Simulation summary

Within RPBE on rescaled r²SCAN geometries, the substitutional F-P pair (both on Cu sites) in Cu (Fm-3m, #225) (108-site supercell, 3.05 Å apart, on lattice sites 2.53 Å apart, sharing no host neighbours) (remark: the same calculation in r2SCAN missed its lab check on indium's pairs in Cu and Ag) is found to have a binding energy (positive if they attract) of 0.248 eV.